V3W3Mo (space group P-1), (010) surface, 12.6 Å film by r²SCAN => D(E) averaged from about 0.2 eV below to about 0.2 eV above E_F 0.811 states/eV per atom
HfNi2Si2 (space group P4/nmm), neutral Hf vacancy, 40-atom cell by GGA-PBEsol => D(E) averaged from about 0.4 eV below to about 0.4 eV above E_F 0.489 states/eV per atom
La5Ag4Cu (space group P4/mmm, no. 123) by r2SCAN+rVV10 => ΔH_f -0.22 eV per atom
YZr2Ga(110) surface (space group Cmcm, no. 63), film thickness 4.2 Å by r2SCAN+SOC => work function 3.01 eV
chalcopyrite magnesium germanium diphosphide, Mn(Mg), 1 of 8 replaced by HSE => computed largest gap near E_F 1.876 eV, computed energy separation between the highest filled and lowest empty states 1.876 eV, cell spin magnetic moment 5 μB, max. atomic spin moment m_s 4.376 μB; vs experiment: undoped MgGeP2 (sphalerite, F-43m): band gap = 2.0 eV
Ba2NCl (space group R-3m, no. 166), S(Cl), 1 of 7 replaced by GGA-PBEsol => computed largest gap near E_F 0.925 eV, computed energy separation between the highest filled and lowest empty states 0.000 eV
Co6HfZrTiSi6 (space group Fmm2) by GGA-PBEsol => atomic volume 12.9 Å3/atom
NaRuPb2O6(001) surface (space group P21/c, no. 14), film thickness 16.1 Å by HSE => D(E) averaged from about 0.2 eV below to about 0.2 eV above E_F 0.101 states/eV per atom, DOS spin polarization near E_F -32.94 %, max. atomic spin moment m_s 1.445 μB
Ca3AuSn3Ge2 (space group P31m) by DFT-LDA => D(E) averaged from about 0.4 eV below to about 0.4 eV above E_F 0.394 states/eV per atom
Sc3In2Te6(110) surface (space group C2/m, no. 12), film thickness 11.9 Å by r2SCAN+rVV10+SOC (remark: doubtful: it includes the strain energy of another functional's geometry) => γ_surf 0.49 J m⁻²
Pd6AlSn2 (space group P-62m, no. 189), Zn(Sn), with 16.7% zinc by HSE => D(E) averaged from about 0.4 eV below to about 0.4 eV above E_F 0.306 states/eV per atom
In3GaTeSe2S (space group Pm, no. 6) by rev-vdW-DF2 => atomic volume 29.4 Å3/atom